Computed values

HSE run on PtSbAs (space group #198) finished: calculated direct band gap = 0.78 eV
Boltzmann equation in r2SCAN run on In2MgCu2S5 (space group #8) finished: coherence fraction κC/(κP + κC) at room temperature from r2SCAN BTE calculations = 2.64 %, ratio of maximum to minimum directional lattice thermal conductivity at room temperature from the Boltzmann transport equation with the r2SCAN functional = 1.22, smallest eigenvalue of the κL tensor at room temperature (r2SCAN-BTE) = 5.11 W/(m·K), average phonon broadening relative to mode frequency at room temperature from the BTE with the r2SCAN functional = 2.91 %, Tr(κL)/3 at room temperature from DFT (r2SCAN) and the Boltzmann transport equation = 5.53 W/(m·K)
r²SCAN run on HfSnO4 (space group Pmn21) finished: bulk elastic modulus = 217 GPa
r²SCAN run on (10-11) SnBaTeO6 surface (space group #149) (remark: may be polar) finished: surface energy per unit area = 0.93 J m-2
r²SCAN run on Nb4CAs3 (space group #194), spin-orbit: if heavy finished: Allen–Dynes logarithmic average frequency = 25.5 meV, electron–phonon coupling constant times mean square phonon energy (r2SCAN, including any spin–orbit correction) = 255 meV²
HSE run on AuAg3La4Te8 (space group #1) finished: calculated direct band gap = 1.16 eV
HSE run on TeSeO4 (space group #46) finished: calculated direct band gap = 4.44 eV, calculated electronic band gap Eg with SOC included = 4.15 eV, volumetric mass density = 4.63 g/cm³, formation energy with respect to competing phases = -22 meV/atom; vs experimental value: TeSeO4 (Cc): density = 4.927 g/cm³ (X-ray diffraction)
HSE06, with r2SCAN's spin-orbit correction run on HfGe2N4 (space group R-3m), wavelength: 355, thickness: 2000, diameter: 50, bias: 3, gap: HSE06, bands: semilocal finished: calculated bandgap of the photodiode absorber = 2.62 eV